Calculated properties

Ba2GaAsP (100) surface (space group Pmmn, No. 59), 8.6-Å-thick slab by WC -> computed min. direct gap 0.926 eV
RbInPo (001) surface (space group Cmcm, No. 63), 8.3-Å-thick slab by hybrid DFT (HSE06) -> computed min. direct gap 1.248 eV
Rb2Sb2Al2O7 (space group P-3m1, No. 164) by MVS -> computed min. direct gap 4.322 eV
CsClF6 (11-20) surface (space group R-3, No. 148), 15.8-Å-thick slab by DFT (LDA) -> computed min. direct gap 3.068 eV